When orthorhombic CdPb2S3 (space group Immm) is calculated with DFT-PBEsol, the incompressibility is 65 GPa.
We ran DFT-PBEsol on monoclinic BaRu2S4O2 (space group C2) and found that its incompressibility is 56 GPa.
We ran DFT-PBEsol on orthorhombic ordered Al0.5In0.5Sc (space group Pmmm) and found that its incompressibility is 78 GPa.
We ran HISS on LaCu2Si (space group R-3m) and found that its incompressibility is 90 GPa.
When hexagonal PtAg3 (space group P6_3/mmc) is calculated with EAM (force field), the incompressibility is 136 GPa.
We ran DFT-HSE06 on tetragonal Zr2WNi (space group P4/mmm) and found that its incompressibility is 152 GPa.
We ran PET-OMat-S+D3(BJ) (machine-learned potential) on InAl2P2Sb (space group Imm2) and found that its incompressibility is 67 GPa.
We ran DFT-PBEsol on tetragonal ordered CaMgSn0.75Ge0.25 (space group I4mm) and found that its incompressibility is 43 GPa.
When Ga5Al3TeSe7 (space group P3m1) is calculated with rVV10, the incompressibility is 31 GPa.
When TaAsSe (space group Pbcm) is calculated with SevenNet-0 (machine-learned potential), the incompressibility is 106 GPa.
When trigonal ordered GaP0.5As0.25Sb0.25 (space group P3m1) is calculated with SG4, the incompressibility is 69 GPa.
We ran MACE-MPA-0 (machine-learned potential) on TaNb3Ni2 (space group Amm2) and found that its incompressibility is 195 GPa.
We ran rVV10 on hexagonal MoNbS2Se2 (space group P-6m2) and found that its incompressibility is 51 GPa.
We ran DFT-PBEsol on Ca3NSb (space group P63/mmc) and found that its incompressibility is 43 GPa.
When cubic Ca3GaO (space group Pm-3m) is calculated with DFT-PBEsol, the incompressibility is 55 GPa.
When tetragonal ordered Mg0.5Zn1.5LaAl2 (space group P-4m2) is calculated with DFT-PBEsol, the incompressibility is 72 GPa.
We ran PET-OMat-S (machine-learned potential) on monoclinic ordered Sr0.5Ca1.5Ag3In (space group Pm) and found that its incompressibility is 44 GPa.
We ran DFT-HSE06 on orthorhombic Nb4VGe (space group Amm2) (remark: doubtful: the cell is unstable against strain in DFT) and found that its incompressibility is 188 GPa.
We ran PET-OMAD-S (machine-learned potential) on L11 PtPd and found that its incompressibility is 239 GPa.
When tetragonal Cu3AgCl4 (space group I-42m) is calculated with HISS, the incompressibility is 43 GPa.
We ran HSE12s on Pt3Ag2Cu (space group P-3m1) and found that its incompressibility is 178 GPa.
When trigonal ordered SnSe1.5Te0.5 (space group P3m1) is calculated with HSE06+D3(BJ), the incompressibility is 39 GPa.
When In5GaAs3Sb3 (space group P3m1) is calculated with DFT-PBEsol, the incompressibility is 49 GPa.
We ran DFT-PBEsol on rhombohedral Ca2CoPt3 (space group R-3m) (remark: not the ground state) and found that its incompressibility is 129 GPa.